## bare TiN(100) versus amorphous SiO₂ with 4.1 OH per nm², initial uptake of MoCl5 after the inhibitor trimethoxy(propyl)silane (100 Pa; a full layer wherever it stays), precursor at 10 Pa
transition-state theory on r²SCAN+rVV10 (no better than guessing on published processes) results
remark: this method missed its lab check on sticking probabilities; first steps on ideal surfaces, not a film's selectivity; one patch of a glass that a learned potential made; the slab has a lower form; this approach missed its lab check on selectivity; uptake on SiO2 may be too low; uptake on TiN(100) may be too high
log₁₀ of the uptake-rate ratio of TiN(100) to SiO₂ at 250 °C: 1.0
log₁₀ of the uptake-rate ratio of TiN(100) to SiO₂ at 400 °C: 1.8
log₁₀ of the uptake-rate ratio of TiN(100) to SiO₂ at 550 °C: 2.2